{"formula": "Pd6AlCd", "sg": "P4/mmm", "xc": "LDA", "remark": "doubtful: it includes the strain energy of another functional's geometry", "Pd3Cd–Pd3Al mixing energy (Pm-3m endmembers as reference) [meV atom⁻¹]": 6.213}